| Formula | Symmetry | Theory | Result | observed |
|---|---|---|---|---|
| As4 Ga2 Sr3 | C2/c | r²SCAN+rVV10 | pressure derivative of the band gap -8.0 meV/GPa; calculated band-gap deformation potential dE_g/d ln V 0.39 eV; calculated logarithmic volume derivative of the minimum direct bandgap 0.29 eV; K 49.1 GPa | - |
| Ag1 Sc5 Te8 | F-43m | r²SCAN+rVV10 | pressure derivative of the band gap -33.8 meV/GPa; calculated band-gap deformation potential dE_g/d ln V 1.75 eV; calculated logarithmic volume derivative of the minimum direct bandgap 1.75 eV; K 51.7 GPa | - |
| ilmenite cadmium titanate | R-3 | r2SCAN meta-GGA | pressure derivative of the band gap 18.0 meV/GPa; calculated band-gap deformation potential dE_g/d ln V -3.01 eV; calculated logarithmic volume derivative of the minimum direct bandgap -2.57 eV; K 167 GPa | CdTiO3 (phase not stated): bulk modulus = 214 GPa |
| Ge1 In2 Ni1 O6 | R3 | r²SCAN+U | pressure derivative of the band gap 23.3 meV/GPa; calculated band-gap deformation potential dE_g/d ln V -4.05 eV; log-log slope of magnetic moment versus volume 0.00; K 174 GPa | - |